Calculated properties

Crystal, Space group, Method, ΔE_f [eV atom⁻¹]
ScMnCo2, #156, r2SCAN, -0.22